When a (010)-oriented film of Cu$_{2}$SiS$_{3}$ (thickness t ≈ 11 Å (ordered-cell indices), Te substitution at the outermost S sites) is calculated with PBEsol, the E$_{vac}$ − E$_{F}$ is 3.72 eV.

We ran HISS on the (001) surface plane of IrSbAs in P2$_{1}$/c (8.8-Å-thick slab) and found that its E$_{vac}$ − E$_{F}$ is 4.89 eV.

When the (101) surface plane of Ta$_{2}$Ge in I4/mcm (6.0-Å-thick slab) is calculated with HISS, the E$_{vac}$ − E$_{F}$ is 4.00 eV.

We ran r2SCAN on the (001) surface plane of Ti$_{2}$As in I4/mmm (21.1-Å-thick slab) and found that its E$_{vac}$ − E$_{F}$ is 3.12 eV.

When the (100) surface of Sr2InAs2 in Cmc21 (4.3 Å film) is calculated with PBEsol, the E$_{vac}$ − E$_{F}$ is 3.46 eV.

We ran r2SCAN on the (100) surface of HfZrSn in P4/nmm (10.2 Å film) and found that its E$_{vac}$ − E$_{F}$ is 3.95 eV.

When Zr2MoRh (110) in Fm-3m (slab thickness = 6.9 Å) is calculated with PBEsol, the E$_{vac}$ − E$_{F}$ is 4.34 eV.

When a (11$\bar{2}$0)-oriented film of Sn$_{4}$CuCo (approximately 9 Å thick, {110} in cubic notation) is calculated with r2SCAN, the E$_{vac}$ − E$_{F}$ is 4.34 eV.

When the (100) surface plane of marcasite-type NiSe$_{2}$ in Pnnm (12.1-Å-thick slab) is calculated with HSE06, the E$_{vac}$ − E$_{F}$ is 5.11 eV.

When the (111) surface of Y3Al in Pm-3m (10.9 Å film) is calculated with PBEsol, the E$_{vac}$ − E$_{F}$ is 3.48 eV.

We ran PBEsol on the (010) surface of Ta5W in Cmmm (13.9 Å film) and found that its E$_{vac}$ − E$_{F}$ is 4.85 eV.

When the (100) surface plane of SnPd$_{2}$La$_{2}$ in P4/mbm (11.7-Å-thick slab) is calculated with r²SCAN+SOC, the E$_{vac}$ − E$_{F}$ is 2.56 eV.

We ran r2SCAN on the (110) surface plane of CsCl-type ZnRh (10.5-Å-thick slab) and found that its E$_{vac}$ − E$_{F}$ is 4.87 eV.

We ran PBEsol+SOC on the (110) surface plane of Ta$_{2}$Ti in I4/mmm (7.0-Å-thick slab) and found that its E$_{vac}$ − E$_{F}$ is 4.84 eV.

We ran HSE06 on the (100) surface plane of GaCu$_{2}$Ni$_{3}$ in Cmmm (5.5-Å-thick slab) and found that its E$_{vac}$ − E$_{F}$ is 4.80 eV.

When the (100) surface plane of Al$_{5}$Ni$_{2}$Nb in I4/mmm (5.9-Å-thick slab) is calculated with EV93, the E$_{vac}$ − E$_{F}$ is 4.07 eV.

We ran LDA on the (010) surface plane of PtSnO$_{4}$ in Cmmm (13.2-Å-thick slab) (remark: doubtful) and found that its E$_{vac}$ − E$_{F}$ is 6.44 eV.

When the (110) surface of RuIr2NiAl4 in P4mm (6.3 Å film) is calculated with HSE06, the E$_{vac}$ − E$_{F}$ is 4.92 eV.

We ran r²SCAN+SOC on the (11$\bar{2}$0) surface plane of Au$_{2}$MgSrGe$_{2}$ in P$\bar{3}$m1 (8.9-Å-thick slab) and found that its E$_{vac}$ − E$_{F}$ is 3.88 eV.

We ran PBEsol on the (010) surface plane of Pt$_{2}$KCsO$_{4}$ in Amm2 (5.1-Å-thick slab) (remark: doubtful) and found that its E$_{vac}$ − E$_{F}$ is 3.02 eV.

We ran HISS on the (11-20) surface of Ta4Al2CN in P-3m1 (7.5 Å film) and found that its E$_{vac}$ − E$_{F}$ is 3.75 eV.

When the (110) surface plane of BSi$_{2}$P in I$\bar{4}$2d (15.8-Å-thick slab) is calculated with LDA, the E$_{vac}$ − E$_{F}$ is 4.96 eV.

When a (110)-oriented film of InPtMg (roughly 11 Å in thickness, outermost In sites occupied by Cd) is calculated with r2SCAN, the E$_{vac}$ − E$_{F}$ is 3.89 eV.

We ran vdW-DF3-opt2 on the (100) surface plane of Ga$_{2}$NiRhSr in I$\bar{4}$m2 (4.1-Å-thick slab) and found that its E$_{vac}$ − E$_{F}$ is 3.72 eV.